Simulation summary

We ran r²SCAN+rVV10 on tetragonal (P42/nmc) Hf0.5Zr0.5O2 with Y on 3.12% of the cation sites and Ta on 3.12% of the cation sites (stress-free, one quasi-random Hf15Zr15YTaO64 cell) and found that its average Born effective charge of Y is 3.98 e, its average Born effective charge of Hf is 5.33 e, its average Born effective charge of Zr is 5.41 e, its average Born effective charge of Ta is 6.13 e and its average Born effective charge of O is -2.67 e.
We ran r²SCAN+rVV10 on Pca2_1 ZrO2:(Y,Ge) with 6.25% Y and 3.12% Ge on the cation sublattice and 1.56% charge-compensating V_O on the O sublattice (stress-free, Zr29Y2GeO63 SQS supercell, one configuration) and found that its average Born effective charge of Y is 4.03 e, its average Born effective charge of Zr is 5.34 e, its average Born effective charge of Ge is 3.98 e and its average Born effective charge of O is -2.65 e.